Task: estimate the optB86b-vdW result for monoclinic HfGeSi4N8 [Pm] (remark: doubtful: it includes the strain energy of another functional's geometry).
Answer: mixing enthalpy with respect to Pm GeSi2N4 and Pm HfSi2N4 22.21 meV atom⁻¹